Computed values

compound; symmetry; theory; remark; photon energy at which absorption reaches 1 per μm [eV]
CaCdO2; I41/amd; r²SCAN with independent particles and HSE06's gap, where absorption reaches 1 per μm; by direct transitions alone, 1.01 eV above the indirect gap; 3.54
cubic ScN; -; r²SCAN+rVV10 with independent particles and HSE06's gap, where absorption reaches 1 per μm; by direct transitions alone, 1.09 eV above the indirect gap; 2.00